{"formula": "an O dangling bond (backed by two Hf) near the interface of amorphous HfO2 on monolayer WSe2", "case": "1.5 Å into the amorphous HfO2 from interface 1", "xc": "HISS", "remark": "one site in one model; shallow levels aren't counted; a metastable neutral radical may be missing", "stable charge state across the band gap of monolayer WSe2 [e]": -1}